| Formula | Symmetry | Case | measured | Theory | Remark | Net moment [μB/atom] |
|---|---|---|---|---|---|---|
| rhombohedral Co2Al3 intermetallic | R-3m | - | - | PBEsol | - | 0.2 |
| hexagonal TbGa2 intermetallic | P6/mmm | (11-20)-oriented surface, 4.2 Å slab | - | optPBE-vdW | - | 2.0 |
| Mn2ZrWO8 | Cmmm | (010) surface, 10.5 Å film | - | TASK | not the ground state | 0.7 |
| tetragonal Hf2NiAg3 intermetallic | P4mm | (110)-oriented surface, 4.8 Å slab | - | AM05 | - | 0.0 |
| cubic sodium chromium fluoride NaCrF6(001) slab | Fm-3m | 4.1 Å slab | - | r²SCAN | - | 0.1 |
| monoclinic Fe2PtNi4 intermetallic | Cm | (010)-oriented surface, 6.4 Å slab | - | HSE06 | - | 1.5 |
| monoclinic manganese titanium sulfide Mn2TiS4(010) slab | C2/m | 4.9 Å slab | - | HSE06 | doubtful: the result may owe much to the strain of another method's geometry | 1.1 |
| monoclinic aluminum vanadium oxide AlVO3 | C2/m | - | - | TASK | - | 0.4 |
| cubic rubidium rhenium chloride Rb2ReCl6(111) slab | Fm-3m | 11.5 Å slab | - | r2SCAN+D3(BJ) | not the ground state | 0.3 |
| trigonal manganese hafnium antimonide MnHfSb2(10-10) slab | P-3m1 | 3.4 Å slab | - | BLYP | - | 0.8 |
| A15 Fe | Pm-3n | - | Fe (phase not stated): saturation moment per atom 2.2 μB (300 K, bulk value) | r²SCAN | - | 2.7 |
| tetragonal CoPt2Cu intermetallic | I4/mmm | (100)-oriented surface, 5.7 Å slab | - | v2-sregTM | - | 0.7 |